First-principles data

[r²SCAN] IrMoO5 (space group No. 38), V_Ir^×, 28 atoms per supercell: mean density of states in a window of roughly ±0.4 eV centred on E_F = 0.259 states/eV per atom